Calculated properties

## cation–anion co-doped tetragonal Hf0.5Zr0.5O2 (P42/nmc) with Y on 6.25% of cation sites and H on 3.12% of anion sites, 0 GPa, Hf15Zr15Y2O62H2 quasirandom supercell, single configuration
r2SCAN+rVV10 results
remark: not checked against measurements
polycrystalline bulk modulus in the Hill approximation: 187 GPa
G_VRH: 63 GPa

## barium-doped Hf0.75Zr0.25O2 in the polar Pca2_1 phase, Ba on 6.25% of cation sites with compensating V_O on 3.12% of O sites, 0 GPa, Hf23Zr7Ba2O62 quasirandom supercell, single configuration
DFT-LDA results
remark: not checked against measurements
polycrystalline bulk modulus in the Hill approximation: 199 GPa
G_VRH: 101 GPa

## monoclinic P21/c ZrO2 with 3.12% Sr substitution on the cation sublattice and, on the O sublattice, 1.56% charge-compensating plus 1.56% uncompensated vacancies, 0 GPa, Zr31SrO62 quasirandom supercell, single configuration
r2SCAN+rVV10 results
remark: not checked against measurements
polycrystalline bulk modulus in the Hill approximation: 157 GPa
G_VRH: 87 GPa

## orthorhombic Pca2_1 ZrO2:Mg (3.12% of cation sites) with compensating vacancies on 1.56% and additional uncompensated vacancies on 1.56% of the O sites, 0 GPa, Zr31MgO62 quasirandom supercell, single configuration
DFT-LDA results
remark: not checked against measurements
polycrystalline bulk modulus in the Hill approximation: 215 GPa
G_VRH: 99 GPa

## polar o-phase Hf0.5Zr0.5O2 (Pca21, No. 29) with S at an anion-site fraction of 1.56%, 0 GPa, Hf16Zr16O63S quasirandom supercell, single configuration
r2SCAN meta-GGA results
remark: not checked against measurements
polycrystalline bulk modulus in the Hill approximation: 207 GPa
G_VRH: 108 GPa

## P42/nmc tetragonal ZrO2 containing 3.12% silicon and 3.12% titanium on the metal sites, 0 GPa, Zr30SiTiO64 quasirandom supercell, single configuration
r2SCAN+rVV10 results
remark: not checked against measurements
polycrystalline bulk modulus in the Hill approximation: 185 GPa
G_VRH: 51 GPa

## polar orthorhombic (Pca21) ZrO2 with Sr on 6.25% of the cation sites and W on 6.25% of the cation sites, stress-free, one quasi-random Zr28Sr2W2O64 cell
r2SCAN+rVV10 results
remark: not checked against measurements; uncertain, as one strain is very soft
polycrystalline bulk modulus in the Hill approximation: 184 GPa
G_VRH: 95 GPa

## monoclinic (P21/c) ZrO2 with Sc on 12.5% of the cation sites and W on 6.25% of the cation sites, stress-free, one quasi-random Zr26Sc4W2O64 cell
r2SCAN+rVV10 results
remark: not checked against measurements
polycrystalline bulk modulus in the Hill approximation: 161 GPa
G_VRH: 91 GPa